Calculated properties

Formula  System  Method  Remark  Result
zinc-blende BP  interstitial chromium (Cr_i)  DD-RSH-CAM  a lower state may be missing; a charge may not be stable; this method missed its lab check on levels  zero phonon line (electron capture at charge +2) 1.74 eV; relaxation energy (electron capture at charge +2) 0.05 eV; emission peak if radiative (electron capture at charge +2) 1.70 eV; emission width at 300 K (electron capture at charge +2) 0.12 eV
m-HfO2 (111) slab in vacuum (P21/c, 5 cation layers)  with 2 H2O taken up on each face per 49 Å² cell  r²SCAN+rVV10  not checked against measurements  change from the bulk in the spacing between cation layers 1 and 2 (counted from the surface, mean of both faces) 0.4 %; change from the bulk in the spacing between cation layers 2 and 3 (counted from the surface, mean of both faces) 0.2 %